Hf₂Zr₃S₇Se₃ (space group #8), 2D sheet, layer number N = 1; HSE06+D3; average nearest-neighbor distance ⟨d_NN⟩ 2.568 angstrom; thickness between the outermost atoms 3.297 angstrom; lattice parameter a 3.685 angstrom; unit-cell edge length b 31.87 angstrom
Ca₂Sn₂AsP (space group #99), (110) surface, thickness t = 5.9 Å; DFT (r2SCAN); average nearest-neighbor distance ⟨d_NN⟩ 2.627 angstrom; vertical distance between the film's topmost and bottommost nuclei 3.225 angstrom; shortest interatomic contact 2.464 angstrom
Nb₃WSe₈ (niobium tungsten selenide) (space group #8), 2D sheet, layer number N = 1; r2SCAN+D3(BJ); average nearest-neighbor distance ⟨d_NN⟩ 2.570 angstrom; thickness between the outermost atoms 3.364 angstrom; lattice parameter a 3.424 angstrom; unit-cell edge length b 11.88 angstrom
Y₂Al₃Si₂ (yttrium aluminum silicide) (space group #12), (001) surface, thickness t = 12.9 Å; DFT (r2SCAN); average nearest-neighbor distance ⟨d_NN⟩ 2.676 angstrom; vertical distance between the film's topmost and bottommost nuclei 11.30 angstrom; shortest interatomic contact 2.378 angstrom